Calculated properties

We ran ωB97M-V/C-PCM//B3LYP-D4 on the oxidation of the Ge–Ge bond in the Ge model cluster Ge(GeH3)2(OH)-GeH3 by aqueous H2SO5 (+3 explicit H2O, [preassociated etchant] = 1 M, one-step oxidation) (remark: this method missed its lab check; the change with temperature is unreliable; B3LYP-D4 and ωB97M-V disagree, so the saddle may be misplaced; probably too high, as this functional overestimates saddles with a long O-O bond; ωB97M-V's barriers for Ge and SiGe are far above those from measured etch rates) and found that its log10 k (Eyring, per bond, k in s⁻¹, 80 °C, 1 M preassociated etchant) is -6.1 and its log10 k (Eyring, per bond, k in s⁻¹, 130 °C, 1 M preassociated etchant) is -4.9. We ran DLPNO-CCSD(T)/CBS//B3LYP-D4 plus ωB97M-V/SMD solvation on the aqueous reaction in which H2O2 combined with HCl oxidizes the silicon–silicon bond of SiH2(OH)-SiH3 (a molecular model of silicon) (extra explicit H2O: 3, etchant: 1 M and preassociated, oxidation: multistep) (remark: this method missed its lab check; the change with temperature is unreliable) and found that its log10 k (Eyring, per bond, k in s⁻¹, 80 °C, 1 M preassociated etchant) is -1.8.